DFT results

formula & space group & functional & result \\
\hline
Fr$_{4}$TiSe$_{4}$ & I$\bar{4}$2m & HSE06 & calculated direct band gap 3.08 eV; calculated energy gap including spin-orbit interaction 2.95 eV; calculated minimum direct band gap with spin-orbit coupling 2.95 eV \\
Cs$_{2}$Rb$_{2}$CdP$_{2}$ & R$\bar{3}$m & r²SCAN+rVV10 & calculated direct band gap 1.24 eV \\
Na$_{2}$Cr$_{2}$O$_{7}$ & P$\bar{1}$ & r2SCAN & calculated direct band gap 2.88 eV \\
Ba$_{2}$Cu$_{2}$O$_{3}$ & C2/m & HSE06 & calculated direct band gap 3.63 eV; calculated energy gap including spin-orbit interaction 3.49 eV \\
Li$_{6}$BeZrF$_{12}$ & I4$_{1}$/amd & HSE06 & calculated direct band gap 8.76 eV; calculated energy gap including spin-orbit interaction 8.74 eV \\
Y$_{7}$Cu$_{3}$Te$_{12}$ & P1 & HSE06 & calculated direct band gap 1.77 eV; calculated energy gap including spin-orbit interaction 0.71 eV; calculated minimum direct band gap with spin-orbit coupling 1.72 eV \\
Si$_{7}$C & P$\bar{4}$3m & GW (G0W0 from HSE06) & calculated direct band gap 0.85 eV; Z(VBM) 0.78; quasiparticle weight at the conduction band minimum 0.79 \\
ZnVO(PO$_{4}$) & C2/c & HSE06 & calculated direct band gap 2.83 eV \\
BaMnGe$_{2}$Cl$_{8}$ & P$\bar{1}$ & HSE06 & calculated direct band gap 3.94 eV \\
CaNi2O4 & I41/amd & HSE06 & calculated direct band gap 2.41 eV \\
Ag$_{6}$TeO$_{6}$ & R$\bar{3}$ & HSE06 & calculated direct band gap 1.81 eV; calculated energy gap including spin-orbit interaction 1.20 eV; calculated minimum direct band gap with spin-orbit coupling 1.78 eV \\
Li2AlF6 & P42/mnm & HSE06 & calculated direct band gap 0.55 eV \\